Calculated properties

compound; symmetry; system; functional; result
TiZrN2; #123; under biaxial strain of -1.6% in the (001) plane; PET-OMAD-S (machine-learned potential); atomic volume 10 Å³/atom
AlSn; #194; -; WC; E_f 0.3 eV/atom